Calculated properties

With r2SCAN meta-GGA, we obtain for La2 O5 Te1 (space group #14) a density of states effective mass for electrons of 2.9 m_e, an electron effective density of states (Nc) at 300 K of 1.3e+20 cm⁻³, a gap to the next-higher conduction band of 0.00 eV, a mh of 2.5 m_e, a hole DOS effective mass of 5.5 m_e and a 300 K effective density of valence-band states NV of 3.3e+20 cm⁻³.
Calculations on Na6(PO4)2·H2O (space group #15) with r2SCAN meta-GGA yield a density of states effective mass for electrons of 0.49 m_e, an electron effective density of states (Nc) at 300 K of 8.7e+18 cm⁻³, a gap to the next-higher conduction band of 0.47 eV, a mh of 27 m_e, a hole DOS effective mass of 20 m_e and a 300 K effective density of valence-band states NV of 2.3e+21 cm⁻³.
Calculations on As1 La1 S3 (space group #33) with r2SCAN meta-GGA yield a density of states effective mass for electrons of 4.1 m_e, an electron effective density of states (Nc) at 300 K of 2.1e+20 cm⁻³, a gap to the next-higher conduction band of 0.00 eV, a mh of 0.52 m_e, a hole DOS effective mass of 0.49 m_e and a 300 K effective density of valence-band states NV of 8.6e+18 cm⁻³.
Calculations on Cl4 Co1 Na2 (space group #62) with r²SCAN+U yield a density of states effective mass for electrons of 10 m_e, an electron effective density of states (Nc) at 300 K of 7.9e+20 cm⁻³, a gap to the next-higher conduction band in the same spin channel of 0.00 eV, a mh of 12 m_e, a hole DOS effective mass of 10 m_e and a 300 K effective density of valence-band states NV of 7.9e+20 cm⁻³.
Calculations on In1 Na2 O4 Sc1 (space group #10) with r2SCAN meta-GGA yield a density of states effective mass for electrons of 0.38 m_e, an electron effective density of states (Nc) at 300 K of 6e+18 cm⁻³, a gap to the next-higher conduction band of 1.36 eV, a mh of 1.8 m_e, a hole DOS effective mass of 3.7 m_e and a 300 K effective density of valence-band states NV of 1.8e+20 cm⁻³.
With r2SCAN meta-GGA, we obtain for Sc6RhO12 (space group R-3) a density of states effective mass for electrons of 8.1 m_e, an electron effective density of states (Nc) at 300 K of 5.8e+20 cm⁻³, a gap to the next-higher conduction band in the same spin channel of 0.02 eV, a mh of 5.1 m_e, a hole DOS effective mass of 6.1 m_e and a 300 K effective density of valence-band states NV of 3.8e+20 cm⁻³.
With r²SCAN+U, we obtain for clinopyroxene SrCoGe2O6 a density of states effective mass for electrons of 0.39 m_e, an electron effective density of states (Nc) at 300 K of 6.1e+18 cm⁻³, a gap to the next-higher conduction band in the same spin channel of 0.82 eV, a mh of 28 m_e, a hole DOS effective mass of 14 m_e and a 300 K effective density of valence-band states NV of 1.3e+21 cm⁻³.
Calculations on Bi1 Ga2 Ir1 O8 (space group #65) with r2SCAN meta-GGA yield a density of states effective mass for electrons of 6.1 m_e, an electron effective density of states (Nc) at 300 K of 3.7e+20 cm⁻³, a gap to the next-higher conduction band in the same spin channel of 0.36 eV, a mh of 5.3 m_e, a hole DOS effective mass of 9.9 m_e and a 300 K effective density of valence-band states NV of 7.8e+20 cm⁻³.